Computed values

1. monoclinic PSe3Cl in P21: r2SCAN+rVV10 electrons per atom (filled shells, P 3p) 2.8, electrons per atom (filled shells, Se 4p) 4.2, band centre from the valence band top (filled shells, Se 4p) -2.33 eV, electrons per atom (filled shells, Cl 3p) 5.2, band centre from the valence band top (filled shells, Cl 3p) -3.86 eV
2. BaHf(PO4)2 in C2/m: r2SCAN electrons per atom (filled shells, Ba 5p) 6.0, band centre from the valence band top (filled shells, Ba 5p) -10.17 eV, electrons per atom (filled shells, Hf 5d) 1.7, band centre from the valence band top (filled shells, Hf 5d) -4.01 eV, electrons per atom (filled shells, P 3p) 1.0, band centre from the valence band top (filled shells, P 3p) -4.77 eV
3. monoclinic Ag4Au2Sn in C2/m: r2SCAN electrons per atom (filled shells, Sn 5p) 3.2, band centre from the Fermi level (filled shells, Sn 5p) -3.63 eV
4. triclinic C19H11Cl2CuN3OS2 in P-1: r2SCAN+rVV10 electrons per atom (filled shells, Cl 3p) 5.7, band centre from the valence band top (filled shells, Cl 3p) -1.29 eV
5. orthorhombic Bi2ZnO5 in Pbca: r2SCAN electrons per atom (filled shells, O 2p) 5.0, band centre from the valence band top (filled shells, O 2p) -2.58 eV
6. tetragonal KNaEuTaO5 in P4/nmm: r2SCAN electrons per atom (filled shells, Ta 5d) 2.5, band centre from the valence band top (filled shells, Ta 5d) -3.59 eV, electrons per atom (filled shells, O 2p) 4.9, band centre from the valence band top (filled shells, O 2p) -2.27 eV
7. cubic Fr2LiLuI6 in Fm-3m: r2SCAN+rVV10 electrons per atom (filled shells, Lu 5d) 1.9, electrons per atom (filled shells, Lu 4f) 14, band centre from the valence band top (filled shells, Lu 4f) -4.41 eV, electrons per atom (filled shells, I 5p) 5.5, band centre from the valence band top (filled shells, I 5p) -1.35 eV
8. tetragonal MnCo2PtN in P4/mmm: r2SCAN electrons per atom (filled shells, N 2p) 4.4, band centre from the Fermi level (filled shells, N 2p) -6.43 eV